First-principles data

Compound, Space group, Theory, DOS(EF) [per eV per atom]
Ag3 O4 Sr1, "Pm-3n, No. 223", r2SCAN, 0.36
Ce2 S6 Ta1, "P21/c, No. 14", r2SCAN, 0.72
Ga1 Zr5, "Cmmm, No. 65", r2SCAN, 1.10
Ag5 La1, "P6/mmm, No. 191", r2SCAN, 0.45
Ba2AgAu3Ga4, P-4m2, r2SCAN, 0.56
BaSrAu2Bi2, P-3m1, r²SCAN+rVV10, 0.037
Ag4 Ga1 La2 Zn3, "P-4m2, No. 115", r2SCAN, 0.68
Cr1 Fe1 Nb2, "P4/mmm, No. 123", r2SCAN, 0.63
Cu2 Ga1 Pt5 Y2, "P4/mbm, No. 127", r2SCAN, 0.25
Ag1 Ti3, "P4/nmm, No. 129", r2SCAN, 1.04
Ge1 Ni2 Zr2, "C2/c, No. 15", r2SCAN, 0.84
Y6Bi2SbTe3, C2/m, r²SCAN+rVV10, 0.39